First-principles data

Q: What does HSE06 on r²SCAN geometries give for an O atom (bonded to 1 In, 1 Ga and 1 Zn; 3.77 Å from the defect) at interstitial H (charge -1; as H on metal; nearest metals Zn at 1.6 Å, Ga at 2.0 Å, Zn at 2.2 Å, Zn at 2.8 Å and Ga at 2.9 Å) in amorphous InGaZnO4 (cooled at 3 K/ps) (remark: such values missed their lab check; a learned potential made the glass; usually not the lowest form at this charge)?
A: The NQCC C_Q for ¹⁷O is 4.58 MHz.